Calculated properties

With DFT (PBEsol), we obtain for the (10-11) rhombohedral CoRh4 surface (#166) (4.6 Å film) an E_vac − E_F of 5.07 eV. With DFT (r2SCAN), we obtain for orthorhombic Os6TiTa2Mg3 (#65) an average distance from Ti to its 8 nearest neighbors of 2.676 Å. Calculations on V_{S}^0 (site 1 of 2) in rhombohedral Ge5S2Se2Te (#160) (40-atom cell) with PBEsol0+SOC (remark: doubtful) yield a calculated maximum gap around the Fermi energy of 0.421 eV. Calculations on monoclinic CuMgSrF8 (#8) with hybrid DFT (HSE06) yield a net spin moment of 0.09 μB per atom.